According to rev-vdW-DF2, AlH(CH3)2* ⟶ AlH(CH3)* + CH3* on Al/Ni-terminated NiAl(110) with a Cp areal density of 3.7 per nm² (A = 1.64 nm²) (remark: the barrier may be far too high, as the path may not begin at the reactant's lowest pose) has an Al-C bond length in the transition state (breaking bond) of 2.76 angstrom, an abs(ν_imag) at the TS, rigid slab of 68 cm^-1, a net adsorbate charge at the transition state from Bader analysis of -0.05 e and an E_ZPE(TS) − E_ZPE(IS) of 0.00 eV.